| formula | symmetry | system | functional | remark | result |
|---|---|---|---|---|---|
| an O vacancy in amorphous In-Ga oxide (In:Ga = 1:2) | - | 180-atom sample no. 2 | r2SCAN | a learned potential made the glass; not checked against measurements; the RPA puts such levels lower in energy; corrected for the glass's own relaxation | E_CBM − ε(+2/0), each charge state in its own ground-state site -0.16 eV |
| an adlayer of acac on Al/Ni-terminated NiAl(110) | - | 1.64 nm² cell, acac: acetylacetonate | rev-vdW-DF2 | not checked against measurements | average formation energy ΔE_form per adsorbed species at 4.3 adsorbates/nm², with gaseous CH4, H2O and H2 as references 4.57 eV |
| indium-doped wurtzite AlN (16.7% of cation sites) | - | (0001) film, -3% biaxial strain, one Al40In8N48 SQS, single-domain | r2SCAN | not checked against measurements | e33 piezoelectric coefficient 0.87 C/m2; e31 piezoelectric coefficient -0.76 C/m2; e15 piezoelectric coefficient -0.55 C/m2; substrate-clamped piezoelectric coefficient (e31,f) -0.98 C/m2 |
| loss of one Cl atom from adsorbed NbCl4 to the surface, forming NbCl3* and Cl*, on Si-terminated NbSi2(10-12) | - | - | harmonic transition-state theory on RPBE//rev-vdW-DF2 | the saddle is mainly another motion than the bond's breaking | log10(kf/s⁻¹) at 200 °C 12.3; log10(kf/s⁻¹) at 300 °C 12.4; log10(kf/s⁻¹) at 400 °C 12.5 |
| bare Co(0001) slab | - | reaction Ru(EtCp)2 → Ru(EtCp)* + EtCp* (Ru(EtCp)2 = bis(ethylcyclopentadienyl)ruthenium) at a full inhibitor layer of aniline (bound by aniline → C6H6N* + ½ H2; 2.0 per nm²), supercell area 1.47 nm², p_gas = 10 Pa | transition-state theory on rev-vdW-DF2//r2SCAN+rVV10 | not checked against measurements; from a constrained structure, not a true saddle; the inhibitors move aside, over an unknown barrier; with estimated vibrations | log10 of the first-order rate constant for reaction of the adsorbed species, in s⁻¹, at 250 °C -6.4 |
| solid Ga3(NMe2)3H6 | - | molecular crystal, space group P21/c, 4 formula units per primitive cell | rev-vdW-DF2 | - | average Ga–N bond length 2.018 Å; minimum intermolecular H–H distance 2.25 Å; minimum intermolecular C–H distance 2.99 Å; minimum intermolecular C–C distance 3.78 Å; minimum intermolecular Ga–Ga distance 4.27 Å |
| a-Ta2O5 with an OH site density of 4.7 sites/nm² | - | reaction MoO2Br2 → MoO2Br* + Br*, slab cell with a surface area of 1.27 nm² | r2SCAN+rVV10 | one patch of a glass that a learned potential made; other bonds change too; the saddle may be that of another motion; the slab has a lower form | q_Bader of the reacting Ta atom at the transition state 2.96 e; q_Bader of the reacting O atom at the transition state -1.13 e; q_Bader of the reacting Mo atom at the transition state 2.51 e; q_Bader of the reacting Br atom at the transition state -0.55 e |
| cubic Cu | Fm-3m | substitutional Mn (Cu site) at the 1/2⟨110⟩ dislocation of edge character, b = 1/2⟨110⟩, line direction ⟨112⟩, slip plane (111), defect spacing of 8.7 Å along the line | r2SCAN on PBEsol geometries | this method missed its lab check | segregation energy to the dislocation, sign chosen so that positive means attraction 0.16 eV |
| amorphous HfO2 with 6.7 OH per nm² | - | N atom (bonded to 2 C and Zr, and to Hf of the surface) of intact adsorbed ZrCp(NMe2)3, coverage 0.84 per nm² | HSE06 ΔSCF on r2SCAN+rVV10 geometries | its lab check passed, but had no case like this; one small patch, and a learned potential made the glass; a bond of the surface opens | N 1s XPS binding energy referred to the vacuum level of the surface before adsorption and calibrated to a single measured peak 402.67 eV |
| CH3* on Si-terminated t-MoSi2(112) | - | - | RPBE//rev-vdW-DF2 | the same calculation in rev-vdW-DF2 missed its lab check on binding energies | harmonic ΔG_ads at 200 °C, 10 Pa -1.24 eV; harmonic ΔG_ads at 300 °C, 10 Pa -1.01 eV; harmonic ΔG_ads at 400 °C, 10 Pa -0.77 eV |
| α-cristobalite SiO2(101) with 4.9 single silanols per nm² | - | reaction O-WCl4* + GeH4 → O-WHCl3* + GeH3Cl (ligand swap with a co-reactant; following O-H* + WCl5 → O-WCl4* + HCl; the grafted W is bonded to one O and one OH of the surface), 1.63 nm² cell | HSE06-D3(BJ)//r2SCAN+rVV10 | not checked against measurements | Ea from the adsorbed state 0.94 eV; transition-state energy relative to the separated reactants 0.49 eV; reverse barrier from the adsorbed products 0.60 eV |
| bare monoclinic ZrO2(-111) | - | ordered monolayer of the carboxylic acid C13H26O2 (R-COOH → RCOO* + H*, R = dodecyl, H* on a surface anion), 2.25 molecules per nm², 1 per cell | BEEF-vdW on rev-vdW-DF2 geometries | not checked against measurements | energy of reaction per attached molecule starting from the unfunctionalised substrate and the gas (negative if downhill) -2.57 eV |